Simulation summary

| Compound | Symmetry | Case | Theory | Calculated smallest direct gap [eV] | measured |
|---|---|---|---|---|---|
| wurtzite CuI | P63mc | - | LDA | 1.004 | CuI (F-43m): band gap 2.95 eV (298 K) |
| Mg2ZrO4 | Imma | uniaxial strain ∥ [010]: +1% | PBEsol | 3.920 | - |
| Ba2SrTeO6 | R-3 | - | HSE06@PBE | 5.394 | - |
| GeSi3O8 | C2 | +0.8% biaxial strain in the (001) plane | LAK | 5.598 | - |